We ran HSE06 with a spin-orbit shift on BiClTe on GaS and found that its calculated band gap of the bottom layer is 3.297 eV and its calculated band gap of the top layer is 1.337 eV.